Calculated properties

Tm<sub>5</sub>Pt<sub>3</sub> intermetallic (P6<sub>3</sub>/mcm) was studied in DFT (r2SCAN), where its avg. Bader vol. (Tm) equals 17.4 Å^3 and its avg. Bader vol. (Pt) equals 30.7 Å^3.
Li<sub>3</sub>PmBi<sub>2</sub> intermetallic (P-3m1) was studied in DFT (r2SCAN), where its avg. Bader vol. (Li) equals 4.0 Å^3, its avg. Bader vol. (Pm) equals 22.5 Å^3 and its avg. Bader vol. (Bi) equals 53.2 Å^3.
Fe<sub>3</sub>Mg<sub>3</sub>O<sub>16</sub>P<sub>4</sub> (P1) was studied in r2SCAN+U, where its avg. Bader vol. (Mg) equals 4.9 Å^3, its avg. Bader vol. (Fe) equals 11.5 Å^3, its avg. Bader vol. (P) equals 2.8 Å^3 and its avg. Bader vol. (O) equals 16.1 Å^3.
Within DFT (r2SCAN), Pt<sub>2</sub>VGa intermetallic (P4/mmm) is found to have an avg. Bader vol. (Pt) of 18.8 Å^3, an avg. Bader vol. (V) of 10.3 Å^3 and an avg. Bader vol. (Ga) of 10.6 Å^3.
BaZnSi (barium zinc silicide) (P6<sub>3</sub>/mmc) was studied in DFT (r2SCAN), where its avg. Bader vol. (Ba) equals 28.4 Å^3, its avg. Bader vol. (Zn) equals 21.3 Å^3 and its avg. Bader vol. (Si) equals 31.0 Å^3.
Within DFT (r2SCAN), SrInSi (strontium indium silicide) (C2/m) is found to have an avg. Bader vol. (Sr) of 20.4 Å^3, an avg. Bader vol. (In) of 31.5 Å^3 and an avg. Bader vol. (Si) of 27.2 Å^3.
Hf2Co2Ir (P4/mbm) was studied in DFT (r2SCAN), where its avg. Bader vol. (Hf) equals 12.6 Å^3, its avg. Bader vol. (Co) equals 14.1 Å^3 and its avg. Bader vol. (Ir) equals 22.3 Å^3.
Sc<sub>8</sub>RhSn<sub>2</sub> intermetallic (Immm) was studied in DFT (r2SCAN), where its avg. Bader vol. (Sc) equals 15.0 Å^3, its avg. Bader vol. (Rh) equals 40.3 Å^3 and its avg. Bader vol. (Sn) equals 42.3 Å^3.
Mg<sub>3</sub>Rh<sub>3</sub>Ga intermetallic (Cmmm) was studied in DFT (r2SCAN), where its avg. Bader vol. (Mg) equals 6.4 Å^3, its avg. Bader vol. (Rh) equals 26.1 Å^3 and its avg. Bader vol. (Ga) equals 16.0 Å^3.
Within DFT (r2SCAN), Rb<sub>5</sub>Hg<sub>3</sub>F<sub>12</sub> (rubidium mercury fluoride) (P-62m) is found to have an avg. Bader vol. (Rb) of 25.0 Å^3, an avg. Bader vol. (Hg) of 18.7 Å^3 and an avg. Bader vol. (F) of 16.2 Å^3.
CaRuSb (calcium ruthenium antimonide) (P4/nmm) was studied in DFT (r2SCAN), where its avg. Bader vol. (Ca) equals 14.8 Å^3, its avg. Bader vol. (Ru) equals 20.5 Å^3 and its avg. Bader vol. (Sb) equals 33.5 Å^3.
Ba4PtO6 (R-3c) was studied in DFT (r2SCAN), where its avg. Bader vol. (Ba) equals 23.7 Å^3, its avg. Bader vol. (Pt) equals 12.6 Å^3 and its avg. Bader vol. (O) equals 14.2 Å^3.
Within r2SCAN+rVV10, ClLaO<sub>7</sub>Pb<sub>6</sub> (C2/m) is found to have an avg. Bader vol. (Pb) of 26.2 Å^3, an avg. Bader vol. (La) of 18.2 Å^3, an avg. Bader vol. (O) of 14.5 Å^3 and an avg. Bader vol. (Cl) of 30.2 Å^3.
C9H14CuF3O3S (P-1) was studied in r2SCAN+rVV10, where its avg. Bader vol. (Cu) equals 13.3 Å^3, its avg. Bader vol. (H) equals 6.6 Å^3, its avg. Bader vol. (C) equals 7.9 Å^3, its avg. Bader vol. (O) equals 16.3 Å^3, its avg. Bader vol. (S) equals 4.9 Å^3 and its avg. Bader vol. (F) equals 15.2 Å^3.
Within r2SCAN+rVV10, Ba2UTiS6 (C2/m) is found to have an avg. Bader vol. (Ba) of 26.8 Å^3, an avg. Bader vol. (U) of 18.0 Å^3, an avg. Bader vol. (Ti) of 9.2 Å^3 and an avg. Bader vol. (S) of 27.7 Å^3.
Within r2SCAN+U, Bi2NiMnO6 (C2/c) is found to have an avg. Bader vol. (Bi) of 17.0 Å^3, an avg. Bader vol. (Ni) of 8.7 Å^3, an avg. Bader vol. (Mn) of 6.7 Å^3 and an avg. Bader vol. (O) of 11.4 Å^3.
Within DFT (r2SCAN), Ca2RuPdSn4 (Amm2) is found to have an avg. Bader vol. (Ca) of 14.2 Å^3, an avg. Bader vol. (Ru) of 23.4 Å^3, an avg. Bader vol. (Pd) of 23.1 Å^3 and an avg. Bader vol. (Sn) of 26.4 Å^3.
Within r2SCAN+rVV10, C<sub>12</sub>H<sub>18</sub>BBrN<sub>3</sub>P (P-1) is found to have an avg. Bader vol. (C) of 10.5 Å^3, an avg. Bader vol. (H) of 7.6 Å^3, an avg. Bader vol. (B) of 4.1 Å^3, an avg. Bader vol. (P) of 10.5 Å^3, an avg. Bader vol. (N) of 12.5 Å^3 and an avg. Bader vol. (Br) of 37.0 Å^3.
C6H6Li2O6 (C2/m) was studied in r2SCAN+rVV10, where its avg. Bader vol. (Li) equals 3.1 Å^3, its avg. Bader vol. (H) equals 3.6 Å^3, its avg. Bader vol. (C) equals 7.8 Å^3 and its avg. Bader vol. (O) equals 16.5 Å^3.
Ba<sub>3</sub>FeO<sub>9</sub>Sb<sub>2</sub> (C2/m) was studied in r2SCAN+U, where its avg. Bader vol. (Ba) equals 21.4 Å^3, its avg. Bader vol. (Fe) equals 9.2 Å^3, its avg. Bader vol. (Sb) equals 9.0 Å^3 and its avg. Bader vol. (O) equals 12.9 Å^3.
Within DFT (r2SCAN), Ni<sub>12</sub>Ga<sub>3</sub>As (nickel gallium arsenide) (P4/mmm) is found to have an avg. Bader vol. (Ni) of 10.9 Å^3, an avg. Bader vol. (Ga) of 10.9 Å^3 and an avg. Bader vol. (As) of 13.8 Å^3.
YMgZn<sub>2</sub>Ga<sub>2</sub> intermetallic (P-3m1) was studied in DFT (r2SCAN), where its avg. Bader vol. (Y) equals 16.2 Å^3, its avg. Bader vol. (Mg) equals 6.4 Å^3, its avg. Bader vol. (Zn) equals 20.2 Å^3 and its avg. Bader vol. (Ga) equals 23.7 Å^3.
CoPt<sub>3</sub>Bi<sub>8</sub> intermetallic (P2/m) was studied in r2SCAN+rVV10, where its avg. Bader vol. (Co) equals 14.7 Å^3, its avg. Bader vol. (Pt) equals 24.0 Å^3 and its avg. Bader vol. (Bi) equals 27.3 Å^3.
C<sub>6</sub>H<sub>5</sub>N<sub>5</sub> (P-1) was studied in r2SCAN+rVV10, where its avg. Bader vol. (C) equals 8.7 Å^3, its avg. Bader vol. (H) equals 5.5 Å^3 and its avg. Bader vol. (N) equals 14.3 Å^3.